Relaxed structures from a DFT study of an N vacancy near the interface of Si3N4 on GaN(1-100)

They can include metastable forms and reference structures, such as a clean host or a free molecule. Learned potentials proposed many of the starting structures, and made any amorphous part.

A periodic cell (Ga80H18N149Si50, net moment 1 μB), relaxed in r2SCAN:
297
Lattice="12.7344 0 0 0 10.3688 0 -0.7444 -0.0573 24.4299" pbc="T T T"
H 7.795 9.921 0.024
Ga 4.781 2.498 0.483
Ga 11.018 2.451 0.537
Ga 7.875 2.618 0.464
N 4.643 4.506 0.544
N 1.505 9.687 0.6
Ga 1.551 2.524 0.721
N 1.428 4.561 0.674
N 10.909 9.699 0.695
N 10.961 4.468 0.763
N 7.865 4.61 0.809
Ga 1.495 7.738 0.772
Ga 4.711 7.71 0.88
Ga 10.947 7.741 0.91
N 4.83 9.677 0.887
Ga 7.841 7.721 0.994
N 7.857 9.662 1.01
Ga 12.607 10.35 1.519
N 3.182 1.939 1.623
N 12.621 1.933 1.571
N 6.34 2.003 1.603
N 9.43 1.958 1.563
Ga 3.093 5.146 1.58
Ga 6.214 5.118 1.675
Ga 12.565 5.142 1.672
N 3.051 7.105 1.719
N 12.626 7.114 1.68
Ga 3.133 10.352 1.655
Ga 9.437 0.028 1.76
Ga 6.309 0.069 1.819
Ga 9.419 5.144 1.79
N 6.221 7.06 1.841
N 9.427 7.089 1.896
Ga 12.591 2.554 3.445
N 3.045 4.525 3.444
N 12.595 9.716 3.402
Ga 3.097 2.57 3.463
Ga 6.256 2.586 3.468
Ga 9.414 2.565 3.458
N 6.202 4.521 3.523
N 12.582 4.513 3.496
Ga 3.033 7.743 3.543
Ga 12.599 7.755 3.526
N 3.045 9.706 3.478
N 9.403 4.501 3.591
Ga 6.209 7.757 3.618
N 6.236 9.719 3.605
N 9.426 9.725 3.572
Ga 9.404 7.766 3.658
N 1.465 1.938 4.374
N 4.661 1.938 4.422
N 7.833 1.941 4.423
N 11.014 1.931 4.4
Ga 1.454 5.151 4.404
Ga 4.612 5.163 4.434
N 1.44 7.108 4.449
Ga 11.038 10.349 4.426
Ga 1.44 10.352 4.376
Ga 4.62 -0.011 4.451
Ga 7.83 -0.005 4.485
Ga 7.79 5.161 4.465
Ga 11.002 5.154 4.469
N 4.601 7.115 4.492
N 7.797 7.113 4.525
N 11.028 7.11 4.488
Ga 1.433 2.565 6.239
N 1.416 9.707 6.222
Ga 4.621 2.578 6.269
Ga 7.797 2.575 6.275
Ga 10.984 2.56 6.263
N 1.428 4.519 6.253
N 4.596 4.529 6.276
N 7.766 4.522 6.296
N 10.968 4.511 6.299
Ga 1.414 7.748 6.281
Ga 10.976 7.745 6.317
Ga 4.589 7.759 6.316
Ga 7.771 7.756 6.339
N 4.587 9.714 6.275
N 7.795 9.709 6.295
N 10.999 9.702 6.263
Ga 2.989 -0.016 7.177
Ga 6.189 -0.008 7.172
N -0.151 1.922 7.19
N 3.018 1.939 7.186
N 6.202 1.946 7.214
N 9.392 1.927 7.194
Ga -0.166 5.141 7.199
Ga 9.357 5.149 7.218
Ga 3.009 5.161 7.206
Ga 6.179 5.166 7.226
N -0.169 7.096 7.209
N 2.994 7.115 7.214
N 6.173 7.12 7.244
N 9.368 7.102 7.224
Ga -0.152 10.337 7.191
Ga 9.397 10.342 7.176
Ga -0.174 2.537 9.05
Ga 3.003 2.587 9.033
Ga 9.361 2.556 9.047
N -0.195 4.489 9.032
Ga -0.225 7.728 9.036
Ga 2.97 7.76 9.04
N -0.17 9.683 9.027
N 2.973 9.715 9.009
N 6.165 9.729 8.982
N 9.357 9.683 8.985
Ga 6.183 2.597 9.069
N 3.001 4.536 9.053
N 6.156 4.54 9.063
N 9.302 4.504 9.054
Ga 9.304 7.73 9.062
Ga 6.149 7.774 9.076
Ga 4.578 0.035 9.875
Ga 7.768 -0.016 9.881
Ga 10.916 5.098 9.936
N 10.902 7.05 9.927
N 1.367 7.095 9.94
Ga 10.944 10.289 9.913
N 1.436 1.91 9.986
N 7.777 1.948 9.998
N 10.96 1.875 9.962
N 4.572 1.995 10.009
Ga 1.392 5.136 9.957
Ga 4.589 5.18 10.023
Ga 7.718 5.161 10.043
N 4.547 7.132 9.985
N 7.711 7.112 10.034
Ga 1.408 10.325 9.991
N 7.742 9.684 11.648
N 4.6 9.779 11.647
N 10.868 4.401 11.734
Ga 1.278 7.737 11.743
N 10.924 9.582 11.695
Ga 1.45 2.526 11.827
Ga 10.953 2.458 11.816
N 1.392 4.471 11.778
Ga 10.8 7.642 11.751
Ga 4.468 7.822 11.789
Ga 7.787 2.601 11.86
Ga 4.563 2.679 11.871
N 4.592 4.627 11.894
N 7.632 4.554 11.905
Ga 7.626 7.761 11.899
N 1.417 9.693 11.852
Ga 6.208 0.047 12.555
N -0.334 6.96 12.609
Ga 9.339 10.143 12.639
N -0.119 1.847 12.719
N 6.165 1.97 12.652
Ga -0.261 4.963 12.674
N 2.827 7.111 12.715
Ga -0.247 10.245 12.746
Ga 3.119 -0.028 12.761
N 9.362 1.735 12.789
Ga 9.307 4.959 12.782
Ga 2.919 5.177 12.767
N 9.236 6.943 12.777
N 3.029 1.936 12.964
N 5.973 7.375 12.955
Ga 6.092 5.312 13.072
H 6.16 2.153 13.658
H 11.943 9.93 14.141
Si 2.613 8 14.241
N 3.789 9.183 14.155
N 8.914 9.205 14.229
N -0.415 4.029 14.294
Si -0.352 7.415 14.274
Si -0.155 2.376 14.419
N 9.204 3.881 14.365
N 3.112 4.356 14.421
Si 5.398 8.568 14.382
N 6.321 9.978 14.386
Si 9.529 2.196 14.512
Si 9.218 7.546 14.458
Si 2.888 2.665 14.631
N 0.99 8.447 14.611
N 5.946 5.028 15.033
N 10.83 7.511 14.952
N 11.122 1.784 15.113
Si 7.823 10.046 15.207
N 1.364 2.109 15.322
N 0.228 6.262 15.373
N 8.33 6.343 15.525
H 11.123 0.872 15.556
N 8.519 1.237 15.633
Si 4.404 4.445 15.552
N 2.804 7.17 15.704
N 4.236 2.673 15.817
Si 9.058 4.687 15.846
Si 12.247 4.822 15.779
N 5.49 7.602 15.795
H 10.903 7.332 15.947
Si 6.668 6.332 16.095
Si 1.19 7.417 16.087
H 7.199 3.535 16.459
N 10.662 4.872 16.479
N 7.617 9.064 16.579
Si 4.106 7.131 16.727
H 6.633 8.844 16.707
N 2.113 0.015 16.864
N 8.128 3.569 16.881
Si 1.521 1.657 17.033
H 1.483 4.728 16.998
N 4.148 5.389 17.01
N 0.523 4.417 17.103
Si 8.526 1.889 17.302
Si 4.344 2.251 17.487
N 0.681 7.953 17.574
H 9.784 9.788 17.678
Si 0.926 9.654 17.845
N 4.688 0.607 18.036
N 6.433 6.301 18.004
Si 8.402 9.489 18.014
N 11.924 9.858 17.957
N 0.076 1.881 18.077
N 2.727 2.405 18.056
Si 10.725 5.324 18.102
N 3.728 8.115 18.113
Si 3.334 9.849 18.092
N 7.607 0.696 18.34
N 9.976 2.072 18.271
N 10.791 7.011 18.336
N 5.424 3.348 18.363
Si 5.175 5.133 18.351
Si 0.17 3.553 18.512
Si 11.987 8.157 18.511
Si 11.374 0.985 18.658
H 2.019 6.347 18.933
N 9.221 5.116 18.98
N 8.34 8.088 19.03
Si 6.079 0.358 19.099
N 11.453 4.151 19.137
N 1.984 9.813 19.23
Si 9.85 3.487 19.402
Si 9.409 6.819 19.411
Si 3.198 7.072 19.444
Si 6.73 7.556 19.362
N 5.943 9.082 19.498
N 1.315 3.861 19.703
Si 2.59 2.735 19.76
N 4.444 5.905 19.765
H 7.423 4.387 19.929
Si 5.6 2.932 20.08
N -0.221 8.363 20.128
H 5.277 9.009 20.263
N 11.056 0.513 20.38
N 5.8 1.275 20.57
N 4.008 3.362 20.551
N 6.984 3.759 20.597
Si 1.391 8.969 20.558
H -0.631 3.292 20.832
Si 1.47 5.074 20.894
N 2.653 7.842 20.944
N 2.038 1.687 20.978
N 9.474 2.843 20.963
N 9.903 6.874 21.015
Si 3.759 4.962 21.099
N 6.735 7.207 21.065
H 10.633 6.181 21.186
Si 11.826 9.543 21.191
H 2.797 1.195 21.44
H 6.415 6.295 21.384
Si 10.657 1.763 21.588
N -0.609 2.625 21.6
Si 8.029 3.259 21.896
N 0.645 9.77 21.885
Si 1.016 2.445 22.113
Si 5.912 1.062 22.34
H 11.675 4.011 22.379
N 1.401 4.127 22.43
Si 9.745 7.819 22.393
Si 6.922 8.266 22.483
N 10.96 9.035 22.537
N 8.507 9.045 22.64
Si 2.654 7.681 22.671
N 5.767 9.631 22.724
H 0.223 7.315 22.794
N 7.207 2.068 22.934
N 8.56 4.582 22.906
N 5.766 4.696 22.895
N 11.593 4.918 22.886
N 10.22 1.32 23.219
N 2.747 9.348 23.151
Si 4.27 5.233 23.315
N 0.991 6.898 23.337
N 4.475 1.331 23.358
Si 0.476 5.098 23.448
Si 9.845 10.028 23.392
Si 1.253 10.222 23.392
N 1.096 1.538 23.544
Si 10.049 5.159 23.59
Si 7.105 5.324 23.607
N 3.834 6.899 23.568
Si 4.266 10.013 23.599
N 9.949 6.824 23.733
N 6.984 7.041 23.691

A periodic cell (Ga80H18N149Si50, net moment 1 μB), relaxed in r2SCAN:
297
Lattice="12.7344 0 0 0 10.3688 0 -0.7444 -0.0573 24.4299" pbc="T T T"
H 7.756 9.936 0.004
Ga 4.737 2.468 0.492
Ga 10.98 2.456 0.53
Ga 7.832 2.6 0.454
N 4.592 4.503 0.542
N 1.48 9.714 0.584
Ga 1.513 2.534 0.727
N 10.881 4.474 0.735
N 1.385 4.578 0.663
N 7.731 4.616 0.68
N 10.875 9.702 0.681
Ga 1.442 7.766 0.791
Ga 10.895 7.743 0.903
Ga 4.648 7.751 0.939
N 4.799 9.699 0.873
Ga 7.782 7.725 0.964
N 7.818 9.664 0.985
N 9.384 1.963 1.538
Ga 12.574 10.358 1.521
N 12.581 1.943 1.556
N 3.15 1.952 1.622
N 6.304 2.006 1.593
Ga 3.024 5.163 1.611
Ga 3.094 -0.002 1.666
Ga 9.399 0.027 1.749
Ga 6.16 5.136 1.692
Ga 9.321 5.143 1.733
Ga 12.501 5.149 1.664
N 2.994 7.118 1.741
N 12.571 7.12 1.672
Ga 6.281 0.07 1.825
N 6.176 7.071 1.839
N 9.357 7.084 1.864
Ga 12.558 2.556 3.445
N 3.009 4.527 3.447
N 12.566 9.717 3.393
Ga 3.063 2.572 3.475
Ga 6.223 2.583 3.474
Ga 9.376 2.563 3.45
N 6.167 4.52 3.513
N 9.342 4.503 3.537
N 12.54 4.514 3.479
Ga 12.557 7.757 3.527
N 3.018 9.71 3.478
Ga 2.99 7.75 3.57
Ga 6.178 7.76 3.631
Ga 9.361 7.761 3.641
N 6.207 9.72 3.601
N 9.393 9.721 3.554
N 1.432 1.94 4.37
N 4.632 1.94 4.421
N 7.802 1.939 4.417
N 10.976 1.931 4.387
Ga 1.409 5.151 4.409
Ga 4.578 5.165 4.443
Ga 10.951 5.151 4.445
Ga 11.005 10.348 4.42
Ga 1.408 10.354 4.381
Ga 4.591 -0.01 4.458
Ga 7.804 -0.008 4.486
Ga 7.756 5.16 4.467
N 1.395 7.107 4.453
N 4.569 7.116 4.494
N 7.764 7.11 4.522
N 10.981 7.107 4.472
Ga 1.41 2.562 6.242
N 1.396 9.704 6.222
Ga 4.599 2.576 6.275
Ga 7.775 2.57 6.278
Ga 10.96 2.557 6.258
N 1.403 4.516 6.251
N 4.576 4.526 6.277
N 7.745 4.517 6.292
N 10.937 4.509 6.278
Ga 1.386 7.746 6.289
Ga 10.948 7.74 6.31
Ga 4.567 7.758 6.325
Ga 7.75 7.753 6.343
N 4.568 9.711 6.277
N 7.775 9.705 6.292
N 10.977 9.698 6.254
Ga 6.171 -0.011 7.175
N -0.176 1.919 7.187
N 2.996 1.936 7.188
N 6.182 1.943 7.216
N 9.371 1.923 7.194
Ga -0.194 5.137 7.191
Ga 9.337 5.145 7.218
Ga 2.986 5.158 7.208
Ga 6.16 5.163 7.229
N -0.199 7.091 7.208
N 2.97 7.111 7.217
N 6.154 7.116 7.247
N 9.345 7.097 7.226
Ga -0.173 10.334 7.188
Ga 2.969 10.35 7.18
Ga 9.379 10.338 7.175
Ga -0.184 2.533 9.047
Ga 2.993 2.583 9.036
Ga 9.352 2.552 9.048
N -0.206 4.486 9.029
Ga -0.236 7.723 9.036
Ga 2.959 7.756 9.045
N -0.177 9.679 9.025
N 2.965 9.71 9.013
N 6.156 9.723 8.985
N 9.348 9.678 8.985
Ga 6.172 2.592 9.071
N 2.993 4.532 9.055
N 6.147 4.535 9.068
N 9.294 4.5 9.057
Ga 9.295 7.725 9.065
Ga 6.139 7.769 9.081
Ga 4.57 0.031 9.878
Ga 7.76 -0.02 9.879
Ga 10.91 5.094 9.937
N 10.894 7.045 9.935
N 1.356 7.09 9.946
Ga 10.938 10.287 9.907
N 1.426 1.906 9.99
N 7.769 1.943 10.002
N 10.953 1.872 9.966
N 4.563 1.99 10.015
Ga 1.383 5.132 9.956
Ga 4.579 5.175 10.025
Ga 7.711 5.156 10.044
N 4.537 7.127 9.994
N 7.702 7.106 10.042
Ga 1.4 10.321 9.992
N 7.742 9.68 11.65
N 10.879 4.399 11.742
Ga 1.285 7.733 11.748
N 10.928 9.581 11.69
N 4.602 9.774 11.654
Ga 1.454 2.523 11.827
Ga 10.963 2.455 11.816
N 1.398 4.469 11.783
Ga 10.809 7.641 11.755
Ga 4.472 7.817 11.796
Ga 7.789 2.597 11.858
Ga 4.564 2.674 11.871
N 4.595 4.623 11.903
N 7.637 4.551 11.913
Ga 7.631 7.757 11.901
N 1.423 9.688 11.859
Ga 6.21 0.044 12.555
N -0.325 6.966 12.63
Ga 9.344 10.143 12.625
N -0.107 1.839 12.732
N 6.168 1.967 12.657
Ga -0.252 4.966 12.676
N 2.831 7.106 12.732
Ga -0.245 10.24 12.739
N 9.372 1.733 12.791
Ga 9.315 4.958 12.78
Ga 2.924 5.17 12.776
N 9.245 6.94 12.785
Ga 3.123 10.334 12.768
N 3.034 1.931 12.976
N 5.978 7.371 12.97
Ga 6.099 5.305 13.067
H 6.162 2.151 13.662
H 11.95 9.895 14.131
N 3.807 9.18 14.17
N 8.937 9.208 14.223
N -0.361 4.025 14.301
Si -0.337 7.431 14.293
Si 2.634 7.996 14.254
Si -0.128 2.367 14.43
N 9.24 3.882 14.37
N 3.124 4.352 14.439
Si 5.415 8.561 14.389
N 6.337 9.974 14.39
Si 9.555 2.195 14.504
Si 9.238 7.548 14.459
Si 2.903 2.656 14.635
N 1.015 8.454 14.64
N 5.963 5.017 15.042
N 10.843 7.514 14.973
N 11.145 1.781 15.121
Si 7.844 10.048 15.193
N 1.391 2.098 15.353
N 0.243 6.278 15.398
H 11.144 0.857 15.537
N 8.359 6.335 15.536
N 8.546 1.239 15.627
Si 4.421 4.435 15.563
N 2.834 7.168 15.727
N 4.253 2.659 15.819
Si 9.102 4.686 15.849
Si -0.438 4.818 15.779
N 5.519 7.595 15.816
H 10.911 7.303 15.961
Si 6.693 6.314 16.085
Si 1.219 7.424 16.104
H 7.247 3.532 16.467
N 10.713 4.855 16.481
N 7.652 9.063 16.564
Si 4.134 7.12 16.75
H 6.673 8.822 16.697
N 2.182 0.024 16.906
N 8.175 3.569 16.891
H 1.541 4.753 16.98
N 4.178 5.377 17.038
Si 1.586 1.668 17.069
N 0.589 4.424 17.101
Si 8.581 1.889 17.287
Si 4.383 2.228 17.479
N 0.744 7.961 17.604
H 9.848 9.785 17.625
Si 0.988 9.663 17.873
N 4.74 0.586 18.029
N 6.479 6.274 18.015
Si 8.469 9.483 17.975
N 11.984 9.878 17.951
N 0.154 1.898 18.127
N 2.794 2.431 18.108
Si 10.8 5.321 18.094
Si 3.39 9.825 18.127
N 3.778 8.082 18.164
N 7.678 0.69 18.324
N 10.038 2.085 18.257
N 5.49 3.317 18.328
N 10.856 7.007 18.32
Si 5.223 5.106 18.358
Si 0.273 3.575 18.522
Si 12.031 8.172 18.502
Si 11.432 1.002 18.657
H 2.13 6.274 18.908
N 9.293 5.11 18.971
N 8.41 8.078 18.982
Si 6.15 0.325 19.057
N 11.537 4.154 19.147
Si 6.805 7.546 19.313
N 2.043 9.807 19.271
Si 9.916 3.489 19.384
Si 9.475 6.817 19.387
Si 3.254 7.009 19.49
N 6.011 9.058 19.451
N 1.425 3.96 19.721
Si 2.685 2.818 19.815
N 4.506 5.835 19.834
H 7.488 4.343 19.867
Si 5.697 2.855 20.006
N -0.212 8.386 20.122
H 5.33 8.983 20.201
N 11.07 0.52 20.367
N 5.892 1.227 20.533
N 4.162 3.324 20.595
N 7.009 3.776 20.566
Si 1.401 8.947 20.566
H 12.08 3.269 20.819
N 9.503 2.851 20.944
Si 1.014 5.17 20.863
N 2.087 1.765 20.999
N 9.936 6.882 20.998
N 6.797 7.232 21.021
N 2.62 7.751 20.965
H 10.684 6.21 21.183
Si 11.833 9.554 21.183
Si 4.406 4.853 21.299
H 6.611 6.285 21.314
H 2.81 1.226 21.464
Si 10.669 1.753 21.581
N -0.599 2.622 21.602
Si 8.055 3.248 21.859
N 0.649 9.789 21.876
Si 1.037 2.501 22.115
Si 5.907 1.055 22.31
H 11.636 3.993 22.404
N 1.348 4.219 22.365
Si 9.738 7.831 22.368
Si 6.912 8.283 22.451
N 10.952 9.045 22.522
N 8.493 9.047 22.625
N 5.575 4.873 22.655
Si 2.581 7.694 22.692
N 5.752 9.631 22.692
N 8.489 4.616 22.844
H 0.157 7.362 22.818
N 7.164 2.117 22.899
N 11.538 4.907 22.895
N 2.732 9.37 23.12
N 10.191 1.323 23.197
N 4.474 1.333 23.333
Si 4.054 5.288 23.413
N 0.925 6.939 23.356
Si 9.832 10.031 23.385
Si 1.243 10.255 23.385
N 1.108 1.578 23.537
Si 0.424 5.134 23.454
Si 7.014 5.341 23.5
Si 9.985 5.173 23.573
N 3.735 6.937 23.636
N 6.891 7.041 23.648
Si 4.252 10.017 23.582
N 9.897 6.835 23.713

A periodic cell (Ga80H18N149Si50, charge +3), relaxed in HSE06:
297
Lattice="12.7344 0 0 0 10.3688 0 -0.7444 -0.0573 24.4299" pbc="T T T"
H 7.737 9.903 -0.001
Ga 4.714 2.339 0.544
Ga 10.964 2.431 0.541
Ga 7.808 2.573 0.496
N 1.451 9.609 0.592
Ga 1.5 2.477 0.705
N 4.599 4.409 0.681
N 1.379 4.526 0.67
N 10.874 4.452 0.71
N 7.708 4.605 0.699
N 10.865 9.692 0.68
N 4.766 9.639 0.844
Ga 1.325 7.701 0.939
Ga 4.56 7.705 0.907
Ga 10.864 7.728 0.923
Ga 7.747 7.718 0.99
N 7.797 9.645 0.981
N 9.365 1.947 1.544
Ga 12.553 10.325 1.537
N 3.121 1.89 1.632
N 12.569 1.909 1.552
N 6.29 1.957 1.615
Ga 2.96 5.112 1.677
Ga 9.333 5.128 1.743
Ga 12.488 5.118 1.682
N 2.95 7.064 1.749
Ga 3.056 10.303 1.669
Ga 6.251 0.016 1.82
Ga 9.381 0.006 1.752
Ga 6.196 5.118 1.8
N 6.112 7.045 1.814
N 12.465 7.083 1.8
N 9.319 7.064 1.864
N 12.548 9.696 3.408
Ga 3.042 2.528 3.496
Ga 6.208 2.539 3.507
Ga 9.363 2.541 3.471
Ga 12.544 2.524 3.457
N 2.989 4.484 3.484
N 9.333 4.482 3.535
N 12.523 4.479 3.489
N 2.998 9.672 3.479
N 9.378 9.698 3.549
N 6.162 4.481 3.565
Ga 2.967 7.716 3.599
Ga 6.144 7.735 3.636
Ga 12.505 7.737 3.609
N 6.185 9.69 3.594
Ga 9.339 7.737 3.653
N 1.414 1.909 4.377
N 4.614 1.907 4.429
N 7.791 1.911 4.425
N 10.961 1.909 4.391
Ga 1.382 5.122 4.439
Ga 1.39 10.325 4.398
Ga 10.983 10.328 4.435
Ga 4.559 5.133 4.479
Ga 7.76 5.138 4.5
Ga 10.938 5.125 4.467
N 1.373 7.079 4.471
N 4.548 7.084 4.498
N 7.735 7.088 4.514
N 10.933 7.08 4.513
Ga 4.574 10.327 4.468
Ga 7.788 10.332 4.49
N 1.387 9.683 6.229
Ga 1.398 2.54 6.26
Ga 7.769 2.547 6.296
Ga 10.951 2.537 6.274
Ga 4.588 2.55 6.294
N 1.391 4.492 6.265
N 4.567 4.501 6.295
N 7.745 4.495 6.307
N 10.929 4.487 6.288
Ga 1.376 7.725 6.313
Ga 4.557 7.735 6.339
Ga 7.737 7.733 6.349
Ga 10.926 7.722 6.343
N 4.558 9.688 6.278
N 7.767 9.685 6.289
N 10.967 9.68 6.259
N -0.185 1.901 7.193
N 2.985 1.916 7.193
N 6.174 1.923 7.219
N 9.365 1.905 7.2
Ga -0.205 5.12 7.209
Ga 2.975 5.138 7.224
Ga 6.156 5.144 7.243
Ga 9.333 5.127 7.238
N -0.211 7.075 7.215
N 2.962 7.092 7.221
N 6.144 7.097 7.245
N 9.325 7.08 7.237
Ga -0.183 10.316 7.199
Ga 2.961 10.33 7.19
Ga 6.164 10.338 7.18
Ga 9.37 10.32 7.183
Ga 2.988 2.571 9.046
N -0.207 4.474 9.037
Ga -0.238 7.714 9.046
N -0.177 9.669 9.028
N 2.965 9.699 9.015
N 6.157 9.712 8.983
N 9.351 9.668 8.986
Ga -0.186 2.523 9.059
Ga 9.354 2.54 9.06
Ga 6.172 2.579 9.081
N 2.989 4.519 9.06
N 6.152 4.522 9.072
N 9.3 4.488 9.068
Ga 2.958 7.744 9.051
Ga 9.293 7.715 9.077
Ga 6.14 7.758 9.082
Ga 4.572 0.022 9.877
N 10.895 7.04 9.938
N 1.356 7.084 9.945
Ga 7.764 10.341 9.878
Ga 10.94 10.28 9.913
N 1.423 1.899 9.998
N 7.77 1.936 10.003
N 10.954 1.866 9.975
N 4.56 1.981 10.014
Ga 1.381 5.124 9.963
Ga 7.715 5.147 10.048
Ga 10.913 5.087 9.951
Ga 4.581 5.166 10.02
N 4.54 7.118 9.985
N 7.701 7.097 10.038
Ga 1.401 10.314 9.996
N 7.758 9.68 11.645
Ga 1.293 7.737 11.744
N 10.942 9.585 11.694
N 4.613 9.774 11.65
Ga 1.455 2.523 11.836
Ga 10.97 2.457 11.827
N 10.892 4.399 11.754
N 1.403 4.467 11.787
Ga 10.825 7.645 11.758
Ga 4.484 7.82 11.781
Ga 7.796 2.593 11.862
Ga 4.569 2.668 11.873
N 7.653 4.547 11.914
N 4.606 4.616 11.891
Ga 7.648 7.76 11.892
N 1.432 9.692 11.86
Ga 6.226 0.048 12.541
N -0.305 6.971 12.631
Ga 9.356 10.148 12.623
N 6.173 1.966 12.65
Ga -0.242 4.974 12.686
N 2.849 7.105 12.705
Ga -0.233 10.247 12.745
N 9.379 1.739 12.798
N -0.1 1.853 12.756
Ga 9.327 4.962 12.785
Ga 2.938 5.171 12.755
N 9.26 6.946 12.772
Ga 3.136 10.336 12.765
N 5.996 7.371 12.944
N 3.034 1.933 12.988
Ga 6.115 5.301 13.035
H 6.168 2.14 13.655
H 11.953 9.88 14.139
Si 2.662 7.991 14.216
N 3.837 9.171 14.151
N 8.957 9.213 14.219
N -0.343 4.06 14.329
Si -0.315 7.448 14.287
Si 5.452 8.561 14.341
Si -0.125 2.401 14.445
N 9.272 3.889 14.379
N 3.156 4.364 14.419
Si 9.265 7.557 14.437
N 6.363 9.978 14.376
Si 9.573 2.203 14.508
Si 2.905 2.679 14.634
N 1.05 8.467 14.616
N 5.998 5.014 15.013
N 10.865 7.52 14.959
N 11.158 1.795 15.134
Si 7.865 10.053 15.187
N 1.39 2.18 15.39
N 0.254 6.318 15.428
H 11.166 0.851 15.5
Si 4.451 4.45 15.527
N 8.401 6.338 15.509
N 8.569 1.244 15.64
N 2.857 7.159 15.689
N 4.255 2.683 15.826
Si 9.14 4.698 15.849
Si -0.411 4.853 15.804
N 5.574 7.597 15.763
H 10.928 7.29 15.94
Si 6.74 6.318 16.023
Si 1.256 7.468 16.079
H 7.298 3.528 16.423
N 10.742 4.869 16.51
N 7.679 9.077 16.567
Si 4.182 7.157 16.668
H 6.713 8.781 16.671
N 2.216 0.162 16.904
N 8.201 3.582 16.895
N 4.23 5.411 17.003
Si 1.601 1.807 17.11
H 1.543 4.883 17.052
N 0.609 4.508 17.168
Si 8.613 1.906 17.283
Si 4.391 2.272 17.473
N 0.787 8.059 17.569
H 9.882 9.816 17.647
Si 1.01 9.76 17.825
N 6.569 6.291 17.947
N 12.021 9.976 17.943
Si 8.496 9.505 17.968
N 4.757 0.644 18.055
Si 10.83 5.367 18.105
N 3.84 8.165 18.057
Si 3.413 9.894 18.084
N 0.21 2.021 18.246
N 2.826 2.576 18.157
N 7.705 0.702 18.342
N 10.063 2.141 18.281
N 5.526 3.331 18.328
Si 5.321 5.139 18.255
N 10.893 7.059 18.314
Si 12.064 8.246 18.451
Si 0.299 3.715 18.618
Si 11.466 1.083 18.681
H 2.33 6.267 18.817
Si 6.178 0.309 19.045
N 9.307 5.159 18.976
N 8.43 8.111 18.996
N 11.549 4.238 19.237
N 2.06 9.896 19.235
Si 6.834 7.541 19.294
Si 9.926 3.544 19.388
Si 9.518 6.872 19.371
Si 3.408 7.082 19.36
N 6.016 9.041 19.483
Si 2.742 3.02 19.84
N 1.521 4.297 19.781
N 4.712 5.946 19.764
H 7.368 4.398 19.902
Si 5.617 2.797 19.969
N -0.169 8.401 20.076
H 5.285 8.977 20.185
N 11.082 0.544 20.369
H 1.941 0.971 20.417
N 5.914 1.239 20.537
Si 1.457 8.94 20.483
N 6.797 3.98 20.649
N 4.218 3.527 20.653
N 2.837 7.88 20.778
N 2.071 1.868 20.875
N 9.409 2.866 20.931
H -0.612 3.244 20.878
Si 5.215 4.912 21.043
N 9.926 6.887 21.006
N 6.869 7.148 21.036
H 10.617 6.161 21.198
Si 11.879 9.568 21.158
Si 1.435 5.05 21.251
H 7.605 6.476 21.251
Si 10.618 1.756 21.579
N -0.615 2.592 21.66
N 0.723 9.807 21.799
Si 8.016 3.259 21.916
Si 1.032 2.319 22.133
N 1.269 6.402 22.233
Si 5.867 1.035 22.325
Si 2.61 7.552 22.447
Si 9.801 7.85 22.377
Si 6.939 8.282 22.449
H 11.674 3.925 22.472
N 1.463 3.981 22.541
N 10.98 9.094 22.504
N 8.517 9.029 22.649
N 5.46 4.885 22.736
N 5.741 9.595 22.66
N 8.444 4.652 22.844
N 7.093 2.147 22.913
N 11.573 4.886 22.858
N 2.712 9.167 23.122
N 10.122 1.341 23.195
N 4.445 1.26 23.353
Si 9.836 10.036 23.389
Si 1.245 10.104 23.383
Si 0.448 5.194 23.467
Si 4.21 9.934 23.547
N 1.103 1.422 23.558
Si 10.023 5.177 23.562
Si 7.008 5.37 23.566
N 3.588 6.747 23.576
Si 4.136 5.211 23.703
N 9.928 6.833 23.711
N 6.858 7.049 23.661
H 0.201 6.728 24.064
